Calculated properties

According to PBEsol ΔSCF on r²SCAN+rVV10 geometries, an F atom (bonded to B, and to Hf of the surface; F-B 1.57 Å, F-surface Hf 2.08 Å) of intact adsorbed BF3 on clean monoclinic HfO₂(001) surface (surface concentration Γ = 0.95 nm⁻²) (remark: not checked against measurements; the surface is metastable, as it has a lower form; partly dissociated, with a bond stretched by over 18%; at best metastable, as a reacted form is lower; a bond of the surface opens) has a F 1s core-level shift (CLS) from the line of F bound to B in gas-phase BF₃ of -2.32 eV.